According to TM, Si4CSn3 [Pmm2] (-1% (001) biaxial strain) has a density of states within about 0.2 eV of the Fermi level of 0.151 states/eV per atom.

At the PET-OMAD-S (machine-learned potential) level, Ti3Ru4Ge4 [Immm] shows a volume of 15.2 Å³/atom.